Simulation summary

Calculations on an As-on-Ga antisite defect neighboring O at the As position in zinc-blende GaAs (F-43m) (+1 charge state, C_3v configuration) with RPBE at r2SCAN's lattice yield a mean distance from O to 3 Ga neighbours (for the defect's O, 64-site cell, one k-point) of 2.013 Å.